Calculations on the band of the C-C stretch of CH bonded to two C and Hf (mixed with the skeletal bend at Hf bonded to five C, N and two O; the lower in wavenumber of 2 such; one mode per cell) at the reacting site after the step O-H* + O-Hf(C5H5)(NMe2)2* → (O)2Hf(C5H5)(NMe2)* + HNMe2 (earlier: HfCp(NMe2)3 binds at O-H and loses NMe2 as HNMe2) on amorphous SiO2 with 4.1 OH per nm² (1.5 nm² cell) with rev-vdW-DF2 (remark: not checked against measurements; one small patch, and a learned potential made the glass; the product may have lower forms) yield an integrated IR absorption intensity per cell, polarised along the surface normal of 2.1 km/mol.

With r2SCAN+rVV10, we obtain for the band of the Si-H stretch of SiH bonded to three Si (2 modes per cell) at the reacting site after the step Cl* + H* → HCl(g) (at two bonded surface atoms (Si-Cl and Ge-H)) on Si(110) surface with all other sites capped by H (1.3 nm² supercell) (remark: not checked against measurements; this method's intensities are noisy on Si and Ge, and weak ones by twofold or more; the product may have lower forms) an integrated IR absorption intensity per cell, polarised along the surface normal of 27 km/mol.